Task: estimate the PBEsol ΔSCF on r2SCAN geometries result for a zirconium-on-silicon substitution paired with a nitrogen-on-oxygen substitution in α-quartz SiO2 (charge +1, atom: N with 1 O at 1.47 Å, 1 Si at 1.72 Å and 1 Zr at 2.06 Å, part of the defect) (remark: such values missed their lab check).
Answer: ΔE_B(N 1s) relative to N_O (q = -1) 5.17 eV